Computed values

Formula	Symmetry	System	Theory	Remark	Result
Pb3HgS4	P-43m	-	DFT (r2SCAN)	doubtful: the gap is so narrow that the bands may be inverted	hole mass (harmonic mean over directions) 0.825 m_e
CdO	Fm-3m	+2% biaxial strain in the (110) plane	r2SCAN-L	-	density of states within about 0.2 eV of the Fermi level 0.181 states/eV per atom; mean Fermi velocity 1.966 10⁵ m/s; energy relative to the unstrained cell 6.365 meV/atom; mean in-plane stress, positive in tension 3.915 GPa
Ca₂AgBiTe₄	#10	-	DFT (PBEsol)	doubtful	mean electron mass 0.18 m_e
Ir₈Pt	#139	-	DFT (r2SCAN)	-	volume 14.3 Å³/atom
WCu₃	#139	-	BEEF-vdW	-	energy of formation 0.48 eV/atom
Si3TeO8	C2	-	DFT (PBEsol)	-	mean distance from the Si site to its first shell of neighbours 1.625 Å
Ba₂AgIn₄Al₃	#115	-	DFT (PBEsol)	doubtful	density of states within about 0.2 eV of the Fermi level 0.351 states/eV per atom
Ba3SrNi2P2O12	P-4m2	-	AM05	-	net moment 0.30 μB/atom
Mn₂NiAl₃	#123	-	rev-vdW-DF2+SOC	-	density of states within about 0.2 eV of the Fermi level 0.539 states/eV per atom; largest spin moment on one atom 2.329 μB; largest orbital moment on one atom, in size 0.026 μB
ZnTlN3O6	R3	-	hybrid DFT (HSE06)	doubtful	hole mass (harmonic mean over directions) 1.482 m_e
H₃GaNF₃	#39	+0.75% biaxial strain in the (010) plane	WC	-	mean electron mass 0.56 m_e
NbRu5PtAl5	I-4m2	-	optB86b-vdW	-	density of states within about 0.4 eV of the Fermi level 0.421 states/eV per atom